Calculated properties

* In$_4$AuCa in Cmcm: r2SCAN meta-GGA average volume per atom 25 Å³/atom
* YDyRb$_2$Se$_4$ in P2/m: r²SCAN+rVV10 average volume per atom 30 Å³/atom
* Co$_3$Fe in I4/mmm: r2SCAN meta-GGA average volume per atom 11 Å³/atom
* NiCoZr$_2$Sb$_2$ in I$\bar{4}$2d: r2SCAN meta-GGA average volume per atom 19 Å³/atom
* C11H8Cl4N3ORe in P-1: r²SCAN+rVV10 average volume per atom 12 Å³/atom
* Sc6Zr3In in P21/m: r2SCAN meta-GGA average volume per atom 24 Å³/atom
* WCaSrBaO$_6$ in Cm: r2SCAN meta-GGA average volume per atom 14 Å³/atom
* VCa$_3$Cl$_8$ in R$\bar{3}$m: r²SCAN+U+rVV10 average volume per atom 26 Å³/atom
* NpEuO$_4$ in R$\bar{3}$m: r2SCAN meta-GGA average volume per atom 13 Å³/atom
* MgCd3Br8 in R-3m: r²SCAN+rVV10 average volume per atom 28 Å³/atom
* W$_6$BaO$_{18}$ in C2/m: r²SCAN+U average volume per atom 14 Å³/atom
* Cu$_2$YGeSi in I4mm: r2SCAN meta-GGA average volume per atom 16 Å³/atom
* UMnRbSe$_3$ in Cmcm: r²SCAN+rVV10 average volume per atom 29 Å³/atom
* CuCsCl$_2$ in R$\bar{3}$m: r²SCAN+rVV10 average volume per atom 45 Å³/atom
* Tl3PbIn3I8 in R-3m: r²SCAN+rVV10 average volume per atom 44 Å³/atom
* LuCr4Al8 in I4/mmm: r2SCAN meta-GGA average volume per atom 16 Å³/atom